PdTl2F6 (Fm-3m), Ge substituting for Tl, 1 in 8 | DFT-PBEsol | cell length a 8.579 Å | volumetric strain based on volume per atom 1.629 %